Calculated properties

When CsRbCd8As6 (space group P2/m) is calculated with r2SCAN+D3(BJ) (remark: doubtful: it includes the strain energy of another functional's geometry), the mixing energy relative to RbCd4As3 and CsCd4As3 in the R-3m structure is 2.469 meV/atom.